When an O atom (bonded to 3 Ga; 2.92 Å from the defect) at an O vacancy holding one H (charge +1; as H on metal; the missing O was bonded to 3 Ga; nearest metals Ga at 1.7 Å, Ga at 2.1 Å, Ga at 2.2 Å, Ga at 3.4 Å and Ga at 3.6 Å) in a-In-Ga-O (cation ratio In:Ga = 1:5) is calculated with r2SCAN meta-GGA (remark: such values missed their lab check; a learned potential made the glass; the structure isn't a minimum in HSE06), the ¹⁷O quadrupole coupling constant (C_Q) is 6.22 MHz and the quadrupole asymmetry parameter η is 0.64.

When an O atom (bonded to 1 Ga and 3 Zn; to 1 Ga and 2 Zn without the defect; 2.97 Å from the defect) at interstitial H (charge -1; as H on metal; nearest metals Zn at 1.6 Å, Zn at 1.8 Å, Ga at 3.1 Å, Ga at 3.2 Å and Zn at 3.3 Å) in amorphous Ga-Zn oxide (Ga:Zn = 1:1) is calculated with HSE06 on r2SCAN geometries (remark: such values missed their lab check; a learned potential made the glass; usually not the lowest form at this charge), the ¹⁷O quadrupole coupling constant (C_Q) is 3.53 MHz.

We ran HSE06 on r2SCAN geometries on an O atom (bonded to 4 In; 3.45 Å from the defect) at interstitial H (charge -1; as a hydroxyl; nearest metals Zn at 2.5 Å, In at 2.6 Å, In at 2.6 Å, In at 2.7 Å and In at 3.1 Å) in a-In-Zn-O (cation ratio In:Zn = 5:1) (remark: such values missed their lab check; a learned potential made the glass; it may ionize in a larger cell; metals trap two of the electrons, and in HSE06 such forms are almost never as stable as charge +1; includes a lasting rearrangement of the glass) and found that its ¹⁷O quadrupole coupling constant (C_Q) is 2.44 MHz.

When an O atom (bonded to 3 Ga; 3.84 Å from the defect) at an O vacancy holding one H (charge +1; as H on metal; the missing O was bonded to 3 Ga; nearest metals Ga at 1.7 Å, Ga at 1.9 Å, Ga at 2.3 Å, Ga at 3.0 Å and Ga at 3.7 Å) in amorphous Ga<sub>2</sub>O<sub>3</sub> is calculated with r2SCAN meta-GGA (remark: such values missed their lab check; a learned potential made the glass), the ¹⁷O quadrupole coupling constant (C_Q) is 5.66 MHz and the quadrupole asymmetry parameter η is 0.43.

When an O atom (bonded to 4 In; to 2 In and 1 Ga without the defect; 2.53 Å from the defect) at interstitial H (charge -1; as H on metal; nearest metals Ga at 1.8 Å, In at 1.9 Å, In at 3.0 Å, In at 3.6 Å and In at 3.7 Å) in amorphous In-Ga oxide (In:Ga = 1:1) is calculated with HSE06 on r2SCAN geometries (remark: such values missed their lab check; a learned potential made the glass; usually not the lowest form at this charge; includes a lasting rearrangement of the glass; the sign means little, as η is near 1), the ¹⁷O quadrupole coupling constant (C_Q) is -1.27 MHz.

We ran HSE06 on r2SCAN geometries on an O atom (bonded to 3 Ga at 1.86 to 1.92 Å) in amorphous Ga-Zn oxide (Ga:Zn = 5:1) (defect-free, quenched sample 7) (remark: such values missed their lab check; a learned potential made the glass) and found that its ¹⁷O quadrupole coupling constant (C_Q) is 5.29 MHz.

When an O atom (bonded to 4 In; 3.11 Å from the defect) at an O vacancy holding one H (charge +1; as H on metal; the missing O was bonded to 1 In, 1 Ga and 1 Zn; nearest metals Ga at 1.8 Å, Zn at 2.0 Å, In at 2.2 Å, In at 3.3 Å and In at 3.7 Å) in amorphous In-Ga-Zn oxide (In:Ga:Zn = 10:1:1) is calculated with r2SCAN meta-GGA (remark: such values missed their lab check; a learned potential made the glass; the structure isn't a minimum in HSE06), the ¹⁷O quadrupole coupling constant (C_Q) is -1.56 MHz and the quadrupole asymmetry parameter η is 0.34.

We ran LAK on r2SCAN geometries on an O atom (bonded to 2 In and 1 Ga; 2.89 Å from the defect) at interstitial H (charge -1; as H on metal; nearest metals Ga at 1.7 Å, In at 1.9 Å, Ga at 3.1 Å, Ga at 3.2 Å and In at 3.2 Å) in a-In-Ga-O (cation ratio In:Ga = 1:2) (remark: such values missed their lab check; a learned potential made the glass; usually not the lowest form at this charge; includes a lasting rearrangement of the glass) and found that its ¹⁷O quadrupole coupling constant (C_Q) is 3.62 MHz.

We ran r2SCAN meta-GGA on an O atom (bonded to 1 In, 1 Ga and 1 Zn; 3.17 Å from the defect) at an O vacancy with one H 2.9 Å away (charge -1; as H on metal; the missing O was bonded to 3 In; the metals nearest to the vacant site are In at 1.9 Å, In at 1.9 Å, In at 2.0 Å, Zn at 2.9 Å and Ga at 3.5 Å) in a-InGaZnO<sub>4</sub> obtained at a quenching rate of 3 K ps⁻¹ (remark: such values missed their lab check; a learned potential made the glass; metals trap two of the electrons, and in HSE06 such forms are almost never as stable as charge +1; includes a lasting rearrangement of the glass) and found that its ¹⁷O quadrupole coupling constant (C_Q) is 4.06 MHz and its quadrupole asymmetry parameter η is 0.35.

When an O atom (bonded to 2 Ga and 1 Zn at 1.83 to 2.01 Å) in amorphous In-Ga-Zn oxide (In:Ga:Zn = 1:2:1) (defect-free, quenched sample 8) is calculated with HSE06 on r2SCAN geometries (remark: such values missed their lab check; a learned potential made the glass), the ¹⁷O quadrupole coupling constant (C_Q) is 5.71 MHz.

When an O atom (bonded to 4 Zn; 2.93 Å from the defect) at an O vacancy holding one H (charge +1; as H on metal; the missing O was bonded to 4 Zn; nearest metals Zn at 1.6 Å, Zn at 2.0 Å, Zn at 2.1 Å, Zn at 2.9 Å and Zn at 3.5 Å) in a-Ga-Zn-O (cation ratio Ga:Zn = 1:5) is calculated with r2SCAN meta-GGA (remark: such values missed their lab check; a learned potential made the glass), the ¹⁷O quadrupole coupling constant (C_Q) is 1.55 MHz and the quadrupole asymmetry parameter η is 0.57.

We ran LAK on r2SCAN geometries on an O atom (bonded to 3 In and 1 Ga; 3.65 Å from the defect) at interstitial H (charge +1; as a hydroxyl; nearest metals Zn at 2.2 Å, In at 2.4 Å, In at 2.6 Å, Ga at 2.6 Å and In at 2.9 Å) in a-InGaZnO (In:Ga:Zn = 3:1:1) (remark: such values missed their lab check; a learned potential made the glass) and found that its ¹⁷O quadrupole coupling constant (C_Q) is -3.22 MHz.

We ran HSE06 on r2SCAN geometries on an O atom (bonded to 3 Zn at 1.86 to 1.90 Å) in amorphous In-Zn oxide (In:Zn = 1:2) (defect-free, quenched sample 6) (remark: such values missed their lab check; a learned potential made the glass; the sign means little, as η is near 1) and found that its ¹⁷O quadrupole coupling constant (C_Q) is -3.05 MHz.

When an O atom (bonded to 4 In; to 3 In without the defect; 3.92 Å from the defect) at an O vacancy (charge +2; the missing O was bonded to 3 In and 1 Ga; nearest metals Ga at 1.8 Å, In at 2.1 Å, In at 2.1 Å, In at 2.6 Å and Ga at 3.8 Å) in amorphous In-Ga oxide (In:Ga = 2:1) is calculated with LAK on r2SCAN geometries (remark: such values missed their lab check; a learned potential made the glass; includes a lasting rearrangement of the glass), the ¹⁷O quadrupole coupling constant (C_Q) is 2.80 MHz.

We ran HSE06 on r2SCAN geometries on an O atom (bonded to 2 In and 2 Ga; 3.49 Å from the defect) at an O vacancy with one H 2.0 Å away (charge -1; as H on metal; the missing O was bonded to 3 In and 1 Ga; the metals nearest to the vacant site are Ga at 1.8 Å, In at 1.8 Å, In at 2.2 Å, In at 2.4 Å and Ga at 3.8 Å) in a-InGaZnO (In:Ga:Zn = 3:2:1) (remark: such values missed their lab check; a learned potential made the glass; it may ionize in a larger cell; metals trap two of the electrons, and in HSE06 such forms are almost never as stable as charge +1) and found that its ¹⁷O quadrupole coupling constant (C_Q) is 3.44 MHz.

When an O atom (bonded to 1 In, 1 Ga and 1 Zn; 2.93 Å from the defect) at interstitial H (charge -1; as H on metal; nearest metals Ga at 1.7 Å, Zn at 2.2 Å, In at 2.2 Å, Zn at 2.8 Å and In at 3.1 Å) in a-InGaZnO (In:Ga:Zn = 1:1:2) is calculated with LAK on r2SCAN geometries (remark: such values missed their lab check; a learned potential made the glass; usually not the lowest form at this charge), the ¹⁷O quadrupole coupling constant (C_Q) is 4.76 MHz.